We ran HSE06 hybrid DFT on Sb2Ti4O11 [C2/m] and found that its average of the 5 shortest interatomic distances from the Sb site is 2.272 angstrom.